C on O's site next to Sn on Ga's site in β-Ga2O3 in C2/m (charge 0, spin 1/2, on the Ga site with 6 O at a mean 2.00 Å and the O site with 3 Ga at a mean 1.87 Å, about Cs symmetry, nucleus: Ga with 3 O at 1.86 to 1.89 Å and 1 C at 1.87 Å, 1.87 Å from the atom with the most spin, mean of 2 alike) was studied in DD-PBE0 on HSE06 geometries (remark: this charge is never the stable one; the isotropic part lacks core polarization), where its isotropic ⁶⁹Ga hyperfine coupling a equals -171 MHz and its axial ⁶⁹Ga hyperfine coupling b (A∥ = a + 2b) equals 5.72 MHz. F_N–Fe_Ga in wurtzite gallium nitride in P6_3mc, #186 (charge +2, spin 5/2, about Cs symmetry, nucleus: Ga with 4 N at 1.93 to 1.97 Å, 3.1 Å from the atom with the most spin, mean of 2 alike) was studied in HSE06 (remark: the isotropic part lacks core polarization), where its isotropic ⁶⁹Ga hyperfine coupling a equals 4.59 MHz and its axial ⁶⁹Ga hyperfine coupling b (A∥ = a + 2b) equals 1.13 MHz.